First-principles data

[PBE] Ga4Ni in I4/mmm, no. 139: average volume per atom = 18 Å³/atom
[PBEsol] GaInS3 in C2/m, no. 12, +0.5% (001) biaxial strain: average volume per atom = 22 Å³/atom
[PBEsol] InScO3 in R3c, no. 161, -1.5% (10-10) biaxial strain: c-axis length = 14.22 angstrom, crystallographic density Dx = 5.748 g/cm^3, mean distance to the closest neighbouring atom = 2.062 angstrom, shortest bond length from O to its first coordination sphere = 2.041 angstrom, distance from O to its farthest first-shell neighbor = 2.282 angstrom, strain along the (10-10) plane normal = 1.441 %
[PBEsol+D3(BJ)] PbMgCSe in R3m, no. 160: N(E) within ~0.2 eV of EF = 0.252 states/eV per atom, average band velocity magnitude at EF = 2.672 10⁵ m/s
[AM05] Ge2SeTe in P4/mmm, no. 123, at 2 GPa: lowest zone-centre optic mode frequency (negative when imaginary) = -95.50 cm^-1
[PBEsol] magnetite (Fe3O4) in Fd-3m, -1.6% biaxial strain in the (001) plane: crystallographic density Dx = 5.498 g/cm^3, mean distance to the closest neighbouring atom = 1.896 angstrom, shortest bond length from O to its first coordination sphere = 1.849 angstrom, distance from O to its farthest first-shell neighbor = 2.050 angstrom, strain along the (001) plane normal = 1.941 % [experimental value: unstrained Fe3O4 (magnetite, Fd-3m): density 5.2 g/cm³ (synthetic)]
[MACE-MPA-0 (machine-learned potential)] Sn2NiCu3Au2 in Pm, no. 6: average volume per atom = 16 Å³/atom
[PW91] GeBi2Te4, 2D form, -0.8% in-plane uniaxial strain perpendicular to the shortest lattice vector (remark: doubtful: the k-points may have missed a band edge, or a crossing of bands): hole eff. mass (directional harmonic avg.) = 0.475 m0
[PBEsol] WSnO5 in Pm, no. 6, -0.75% (001) biaxial strain: average volume per atom = 13 Å³/atom
[PET-OMat-S (machine-learned potential)] Co6WTa in P4/mmm, no. 123: Voigt–Reuss–Hill shear modulus = 128.8 GPa, E_VRH = 326.4 GPa, c11 = 347.0 GPa, c12 = 178.0 GPa, c13 = 176.3 GPa, c33 = 346.5 GPa
[r2SCAN] rock-salt LaP in Fm-3m, no. 225, under biaxial strain of +2.4% in the (001) plane, other dimensions fixed: E_strained − E_unstrained = 17.97 meV/atom, mean in-plane stress (negative in compression) = 4.110 GPa
[PBE+D3] Ga2In3P4As in R3m, no. 160, at 4 GPa: hole eff. mass (directional harmonic avg.) = 0.151 m0
[PBEsol] SiO2 in P6_222, no. 180: ΔE relative to P6322 = 4.92 meV/atom
[PBE] Mn3SSe2 in C2/m, no. 12, +3% (010) biaxial strain: calculated band gap Eg = 0.4 eV
[r2SCANh] Sr2TiSnO6 in P4/mmm, on the lattice of Ba2TiSnO6: calculated band gap Eg = 3.1 eV
[PBEsol] MgAs2O6 in Cmmm: energy relative to the P42/mnm ordering = 36.42 meV/atom